Calculated properties

- TiTa2O6 [C2/m]: r2SCAN+U sizes of spin moments (with spin-orbit coupling, Ti) 0.65 μB
- Nb6IrSn [Pm-3]: DFT-r2SCAN energy of formation -0.31 eV/atom
- KMnVCl6 [P312]: r2SCAN+U+rVV10 computed band gap 1.22 eV
- Zr2MnPd [P4/mmm]: DFT-r2SCAN states at the Fermi level 0.60 per eV per atom
- LaRuSn [C2/m]: DFT-r2SCAN interband ε2 (3 eV) 15, interband ε2 (5 eV) 10
- Sr5AgIn4 [P4/mmm]: DFT-r2SCAN states at the Fermi level 0.54 per eV per atom
- LaMg11In [C2/m]: DFT-r2SCAN colour CIELAB (L*) 89, colour CIELAB (a*) 2, colour CIELAB (b*) 0.00, colour CIELAB (C*) 2
- C14H11NO2 [P-1]: r2SCAN+rVV10 shifted to the HSE06 gap refractive index at long wavelengths 1.79, electronic permittivity 3.20, refractive index at 589 nm 1.84, birefringence at long wavelengths 0.122, birefringence at 589 nm 0.124, Abbe number 21
- Na2MgB4N4H20 [I4_1/a]: DFT-r2SCAN bulk over shear modulus 2.61, longitudinal sound speed 4.72 km/s, transverse sound speed 2.38 km/s, mean sound speed 2.66 km/s, Debye temperature 386 K, minimum lattice thermal conductivity 1.2 W/(m K)
- KGdGe2O6 [C2/c]: DFT-r2SCAN distance to the next valence band of its spin 0.09 eV
- CaZn2Ga2 [I4/mmm]: DFT-r2SCAN colour CIELAB (L*) 82, colour CIELAB (a*) -1, colour CIELAB (b*) 7, colour CIELAB (C*) 7
- Y3MgRh2 [P4/mmm]: DFT-r2SCAN mean Bader basin volume (Y) 17.0 Å³, mean Bader basin volume (Mg) 27.1 Å³, mean Bader basin volume (Rh) 28.8 Å³
- La4PTe2Se [P2/m]: r2SCAN+rVV10 (remark: metallic, and in good metals electrons carry most of the heat) bulk over shear modulus 1.85, longitudinal sound speed 4.30 km/s, transverse sound speed 2.41 km/s, mean sound speed 2.68 km/s, Debye temperature 255 K, minimum lattice thermal conductivity 0.52 W/(m K)
- Ba2MgAl2Sb4 [C2/m]: r2SCAN+rVV10 mean Bader basin volume (Ba) 29.3 Å³, mean Bader basin volume (Mg) 7.6 Å³, mean Bader basin volume (Al) 10.5 Å³, mean Bader basin volume (Sb) 47.3 Å³
- Zr3SBr7 [P3m1]: r2SCAN+rVV10 mean electron mass 6.40 m_e
- Na2IrF6 [P42/mnm]: r2SCAN shifted to the HSE06 gap refractive index at 589 nm (across c) 1.56, refractive index at 589 nm (along c) 1.60